Computed values

formula & symmetry & system & theory & remark & result \\
\hline
Ge-doped MgZnO$_2$ (Pmc2₁), 12.5% Ge_Mg, 2.6×10²¹ cm⁻³ & - & atomically ordered alloy, neutral dopants on a regular lattice, r2SCAN cell of the dopant-free crystal, SOC off & TASK on r2SCAN geometries & not checked against measurements; the host is distorted throughout the cell; the valence band edge is ill-defined & calculated mean position of the Ge s gap level above E$_{VBM}$ 1.44 eV; calculated lower bound of the Ge s defect band in the gap, referenced to the VB edge 1.21 eV; calculated upper band edge of the Ge s-derived gap state, measured from the VBM 1.55 eV; degree of filling of the Ge s level within the gap 100 %; Ge-projected weight of the Ge s-derived gap state 31 % \\
monoclinic HfO2 & P21/c & C on O's site next to Sn on Hf's site, on the O site with 4 Hf neighbours at a mean 2.20 Å, net spin 1 μB at charge -1 and 0 μB at charge -2 & HISS & one charge is never the lowest (negative U); such values missed their lab check & emission bandwidth at 0 K for electron capture by a center of charge -1 0.52 eV \\
an α-In2Se3-type monolayer of Al2SeTe2 (Se-Al-Te-Al-Te from the bottom) & - & the polar form is the one with its fourfold metal below, in a form with the polarity reversed, on its own relaxed lattice & r²SCAN & not checked against measurements & ΔE relative to the polar phase 77.76 meV per 5-atom cell \\
reaction Ru(EtCp)(dmpd)* → Ru(dmpd)* + (EtCp)* on Ru(10-15) precovered with 11.8 H per nm² & - & 1.69 nm² cell, dmpd: 2,4-dimethylpentadienyl & optB88-vdW//rev-vdW-DF2 & the same calculation in rev-vdW-DF2 missed its lab check on clean surfaces' barriers; the barrier may be far too high, as the path may not begin at the reactant's lowest pose; DFT didn't follow the whole path; the clean surface's value is doubtful & transition-state destabilisation relative to the clean surface, both energies referenced to the gas (positive = less stable) 3.07 eV \\
adsorbed SiH$_4$ on Si-terminated Mo$_3$Si(110) carrying 8.9 pre-adsorbed Cl per nm² & - & in-plane cell area 1.35 nm² & rev-vdW-DF2 & - & intramolecular Si–H bond length of the adsorbed species 1.49 Å \\
amorphous oxide with a metal composition of In:Ga:Zn = 1:1:4 & - & Zn atom (bonded to 3 O and 1 H; to 4 O without the defect; 1.74 Å from the defect) at an O vacancy holding one H (charge -1; as H on metal; the missing O was bonded to 1 In and 3 Zn; nearest metals Zn at 1.7 Å, Zn at 1.9 Å, Zn at 2.0 Å, In at 2.4 Å and Zn at 3.6 Å) & LAK on r2SCAN geometries & such values missed their lab check; a learned potential made the glass; it may ionize in a larger cell; metals trap two of the electrons, and in HSE06 such forms are almost never as stable as charge +1; includes a lasting rearrangement of the glass & C_Q (e²qQ/h) of ⁶⁷Zn -24.5 MHz \\
the reaction Ni(CH3N(CH2)CH2CH2N(CH3)CH3)* → Ni* + CH3N(CH2)CH2CH2N(CH3)CH3* on Al-terminated NiAl(100) & - & - & RPBE//rev-vdW-DF2 & this method puts whole depositions too far uphill & energy of reaction with all species adsorbed separately 0.32 eV \\
Ta$_4$N$_3$ & #139 & La substituting for Ta, defect rock-salt structure with ordered vacancies, lowest of the crystallographically distinct sites & r²SCAN & - & q$_{Bader}$(La) 1.30 e; La magnetic moment 0 Bohr magnetons; relaxation volume 11.8 Å^3; shortest La-N interatomic distance 2.38 Å; shortest La-Ta interatomic distance 3.05 Å \\
GaAl7N8 & Cm & Au on Al's site, an ordered alloy, on the 2a site with 4 N neighbours at a mean 1.90 Å & HSE & - & r$_{min}$(Au–N), charge state q = +1 2.11 Å; Au displacement from the ideal lattice site, charge state +1 0.02 Å; r$_{min}$(Au–N), charge state q = 0 2.12 Å; Au displacement from the ideal lattice site, charge state 0 0.08 Å; r$_{min}$(Au–N), charge state q = -1 2.15 Å; Au displacement from the ideal lattice site, charge state -1 0.03 Å \\
gas-phase dissociative electron attachment e⁻ + NiF(iPr-amd) → NiF⁻ + iPr-amd & - & iPr-amd: N,N'-diisopropylacetamidinato & r2SCAN-D4//ωB97X-D3(BJ) & not checked against measurements; a ground state's spin is unsure & thermochemical threshold E$_{th}$(0 K) 2.48 eV \\
the reaction MoO2(acac)2* → MoO2(CH3C(O)CC(CH3)O)(acac)* + H* on Mo(110) precovered with 14.3 Al per nm² & - & 1.75 nm² cell, acac: acetylacetonate & harmonic transition-state theory on r2SCAN+rVV10//rev-vdW-DF2 & the same calculation in rev-vdW-DF2 missed its lab check on clean surfaces' barriers; the barrier may be too high, as the path starts above the reactants' lowest state; may be too fast, as any rise to the separated fragments isn't counted & base-10 logarithm of the forward reaction rate constant in s⁻¹ at 200 °C 2.0; base-10 logarithm of the forward reaction rate constant in s⁻¹ at 300 °C 4.1; base-10 logarithm of the forward reaction rate constant in s⁻¹ at 400 °C 5.5; base-10 logarithm of the reactive sticking coefficient at 300 °C 0.0 \\
m-ZrO$_2$ & - & Sr-C pair ($\mathrm{Sr_{Zr}}$–$\mathrm{C_{O}}$), charge -1, spin 1/2, on the O site with 3 Zr at a mean 2.09 Å, about C1 symmetry, nucleus: Sr with 6 O at 2.29 to 2.50 Å, part of the defect, 2.9 Å from the atom with the most spin & r2SCAN on HSE06 geometries & - & ⁸⁷Sr quadrupolar coupling constant C$_Q$ 68.5 MHz; spin-up minus spin-down electron count in the atom's Voronoi cell 0.001 electrons \\
Hf-doped MgZnO$_2$ (Pmc2₁), 12.5% Hf_Mg, 2.6×10²¹ cm⁻³ & - & ordered alloy, periodic array of neutral dopants, at the undoped r2SCAN lattice, site symmetry m & r²SCAN & not checked against measurements; the host is distorted throughout the cell & mean NN distance d$_{NN}$ of Hf 1.989 Å; shortest Hf nearest-neighbor distance 1.963 Å; maximum nearest-neighbour distance of Hf 2.062 Å; Hf displacement from the substitutional site 0.14 Å; mean nearest-neighbour distance at the substitution site in the pristine host 1.964 Å; mean linear strain ε$_{lin}$ if the fixed-cell constraint were released 0.962 % \\
amorphous GaZnO_x (Ga/Zn = 1/5) & - & O atom (bonded to 4 Zn; 3.66 Å from the defect) at an O vacancy with one H 2.3 Å away (charge -1; as H on metal; the missing O was bonded to 1 Ga and 3 Zn; the metals nearest to the vacant site are Zn at 1.3 Å, Ga at 1.5 Å, Zn at 2.0 Å, Zn at 2.4 Å and Zn at 3.5 Å) & HSE06 on r2SCAN geometries & such values missed their lab check; a learned potential made the glass; metals trap two of the electrons, and in HSE06 such forms are almost never as stable as charge +1 & ¹⁷O quadrupolar coupling constant C_Q 2.43 MHz \\
Ge dangling bond with two Ge and one O back bonds near the Ge(001)/GeO$_2$ interface & - & 0.9 Å into the Ge from interface 1, total charge 0, reaction: Ge• + HF → Ge-F + H & LC-ωPBE & one path at one site in one model; not checked against measurements & IS energy referenced to the separated reactants, neutral dangling bond and gas-phase HF -0.02 eV; reaction energy referenced to isolated reactants, with the products fully separated 1.17 eV \\
thermal ALD cycle WF$_6$ / purge / N$_2$H$_4$ / purge for W on W(110) & - & doses: 10 Pa for 2 s then 100 Pa for 10 s, with 5 s purges & a mean-field microkinetic model on r2SCAN+rVV10//rev-vdW-DF2 (worse than guessing on published processes) & this model missed its lab check; saturation is unsure, as dense layers rebuild the surface & ALD window lower temperature limit, 50–400 °C scan 400 °C; high-temperature end of the ALD window for a scan from 50 to 400 °C 400 °C \\
CoSi & #198 & one Cl atom captured by the Co monovacancy, Cl with 5 Si and 2 Co neighbors & PBEsol on rescaled r2SCAN geometries & not checked against measurements; the small cell strains the interstitial, raising its energy & binding energy of interstitial chlorine to the vacancy excluding ZPE (positive for attraction) 3.78 eV; trapping energy of interstitial chlorine at the vacancy (positive if trapping is favourable, including r2SCAN zero-point energy) 3.81 eV \\
monolayer of WS2 & - & one impact of a neutral 25 eV Ar atom, incident along the normal, on a line that passes 0.49 Å from S at the top and 1.42 Å from W 1.6 Å below the top, slab at 0 K & r2SCAN molecular dynamics & not checked against measurements; one trajectory, not a mean & KE of reflected Ar 5.00 eV; final-to-initial energy ratio of scattered Ar 20.0 %; final polar angle of the scattered Ar atom relative to the surface normal 10 deg; angular deflection of the scattered argon from its initial direction 170 deg \\
amorphous As2Se3 & - & reaction Se-Se + HCl → Se-Cl + H-Se of one molecule with one Se-Se bond, at one 2.36 Å bond picked for a low transition state, with the attacked Se bonded to 1 Se and 1 As, and the leaving Se to 1 Se and 1 As at an angle of 99° to the bond & rev-vdW-DF2 on r2SCAN+rVV10 geometries & not checked against measurements; a learned potential made the glass & ΔE(free molecule + empty glass → pre-reaction complex) 0.18 eV \\
Si-Sn co-doped m-ZrO$_2$ (P21/c), 3.12 cat% Si and 3.12 cat% Sn & - & cell and ions relaxed to zero stress, single Zr$_{30}$SiSnO$_{64}$ SQS cell & r2SCAN+rVV10 & - & effective coordination number of oxygen 3.2; mean bond distance of O to its bonded neighbours 2.108 Å \\
alpha-Al$_2$O$_3$ & #167 & P substituting for Al, charge-neutral & r2SCAN + T-matrix & not checked against measurements & first (lowest) phonon-scattering resonance frequency, from phase shifts, whether sharp or broad 6.3 THz \\
bare Pt(111) & - & ordered monolayer of the phosphonic acid C12H24F3O3P (R-PO(OH)2 → RPO3H* + ½ H2, R = 12,12,12-trifluorododecyl) & optB88-vdW on rev-vdW-DF2 geometries & not checked against measurements; a small difference, which magnifies errors; at one density or more, includes a rearrangement of the surface & ΔE per added molecule (4.28 → 5.00 molecules/nm², ΔE < 0 favorable) -2.1 eV \\
amorphous GaZnO_x (Ga/Zn = 2/1) & - & O atom (of a hydroxyl; neighbours Ga at 1.90 Å (which has 4 O), Zn at 2.11 Å (5 O), Zn at 2.14 Å (5 O); H at 1.000 Å; 1.0 Å from the defect) at interstitial H (charge +1; as a hydroxyl; nearest metals Ga at 2.3 Å, Zn at 2.4 Å, Ga at 2.5 Å, Ga at 2.5 Å and Zn at 2.6 Å), spectral broadening 1 eV, measured ZnO peak used as the energy calibration standard & r2SCAN with half a core hole & such values missed their lab check; a learned potential made the glass & O K-edge absorption threshold (taken at a cross-section of 0.25 Mb) 534.33 eV; centre of gravity of the oxygen K-edge X-ray absorption spectrum over 528–548 eV 540.57 eV; 1st peak energy in O K-XANES (of 2 peaks) 537.7 eV; hν at the 2nd of 2 O K-edge absorption maxima 541.2 eV \\
amorphous oxide with a metal composition of In:Ga:Zn = 1:3:2 & - & Zn atom (bonded to 4 O at 1.94 to 2.04 Å), undefected host, quenched structure no. 8 & LAK on r2SCAN geometries & such values missed their lab check; a learned potential made the glass & C_Q (e²qQ/h) of ⁶⁷Zn 14.5 MHz \\